formula  symmetry  method  plasma frequency [eV]  rms Fermi velocity [×10⁵ m/s]  resistivity times mean free path [×10⁻¹⁶ Ω m²]  lowest plasma frequency [eV]  highest plasma frequency [eV]  resistivity times mean free path along best axis [×10⁻¹⁶ Ω m²]
AlRu$_{4}$Zr$_{3}$  #166  r2SCAN  4.17  5.36  16.4  4.07  4.37  14.7
ZnCuBa$_{2}$  #38  r2SCAN  3.19  4.26  21.5  2.64  3.61  17.8